Computed values

Formula	Space group	System	Functional	Remark	Result
Na5InO4	Pmmn	(010) surface, 15.2 Å film	DFT (LDA)	doubtful: it includes the strain energy of another functional's geometry	specific surface energy 0.81 J/m2
tetragonal Fe-Pt compound FePt4	I4/m	-	MACE-MPA-0 (machine-learned potential)	-	VRH shear modulus G 85.15 GPa; Hill-averaged Young's modulus 228.6 GPa; elastic constant C11 337.0 GPa; elastic constant C12 180.2 GPa; elastic constant C13 206.7 GPa; elastic constant C33 313.8 GPa
tetragonal Ti2V2GeSi	P4mm	-	HSE12s	-	density of states within about 0.4 eV of the Fermi energy 0.447 states/eV per atom
rhombohedral gold oxide (Au3O2)	R-3m	-	mTASK	-	density of states within about 0.4 eV of the Fermi energy 0.384 states/eV per atom
monoclinic Pt-Sn compound Pt3Sn4	C2/m	(110)-oriented surface, 8.0 Å film	DFT (r2SCAN)	-	vacuum work function 4.62 eV
triclinic ReGe5N6O3	P1	close pair	PET-OMat-S (machine-learned potential)	-	E_int of the pair (< 0 for attraction) -2.025 eV
monoclinic Sr-Ir-Cd compound Sr2IrCd2	C2/m	-	HSE12s	-	density of states within about 0.4 eV of the Fermi energy 0.431 states/eV per atom
monoclinic Y4CTe2	C2/m	(001)-oriented surface, 14.6 Å film	hybrid DFT (HSE06)	-	density of states within about 0.2 eV of the Fermi energy 0.426 states/eV per atom
monoclinic Au-Ag compound Au4Ag	C2/m	(110)-oriented surface, 3.4 Å film	EAM (force field)	doubtful	specific surface energy 1.34 J/m2
cubic In-Ni-Bi compound InNiBi	F-43m	(110)-oriented surface, 9.0 Å film	optPBE-vdW	-	calculated band gap 0.00 eV
hexagonal iron germanide (Fe2Ge)	P-62m	-	DFT (r2SCAN)	-	density of states within about 0.2 eV of the Fermi energy 0.445 states/eV per atom; spin polarization near the Fermi level -53.67 %; maximum spin magnetic moment on a single atom 2.666 μB
MgCd5S4Te2	Cm	neutral Cd vacancy (site 3 of 5), 36-atom cell	DFT-PBEsol	doubtful: the moment doesn't fit the electron count, so bands are partly filled on this k-mesh	calculated largest Eg near the Fermi energy 0.444 eV; calculated HOMO-LUMO gap 0.000 eV
RuAg6Ir2	Immm	-	optB88-vdW	-	density of states within about 0.4 eV of the Fermi energy 0.922 states/eV per atom
Nb4V2Mo3	P-3m1	(0001) surface, 16.3 Å film	MS-B86bl	-	vacuum work function 3.83 eV
tetragonal Ca-Zn-Ga-Al compound Ca2ZnGa4Al3	P-4m2	Cd on the Zn site, 1 in 4	DFT-PBEsol	-	density of states within about 0.4 eV of the Fermi energy 0.222 states/eV per atom
In4GaP4As	I-4m2	Se substituting for P (next to 4 In), 1 in 12	hybrid DFT (HSE06)	-	calculated largest Eg near the Fermi energy 1.028 eV; calculated HOMO-LUMO gap 0.000 eV